First-principles data

Compound  Symmetry  Case  Theory  Remark  Defect formation energy [eV]
monoclinic InAl5As5Sb  Pm  neutral arsenic-on-aluminum antisite defect (As_Al) (site 5 of 5), 24-atom supercell, elemental reference states  PET-OMat-S+D3(BJ) (machine-learned potential)  -  2.0
triclinic Ga7P3AsSb3  P1  neutral phosphorus-site vacancy (V_P) (site 1 of 3), 42-atom supercell, elemental reference states  DFT-PBEsol  doubtful: it relaxed to a cell whose proportions differ from the given one's by over 8%  2.9
orthorhombic Ag2In3Bi  Fmm2  neutral bismuth-on-indium antisite defect (Bi_In) (next to 4 Ag, 3 Bi and 8 In), 36-atom supercell, elemental reference states  r2SCAN+rVV10  -  0.4
monoclinic La4SbP2Se  P2/m  neutral selenium-on-phosphorus antisite defect (Se_P) (site 1 of 2), 32-atom supercell, elemental reference states  DFT (r2SCAN)  -  -1.0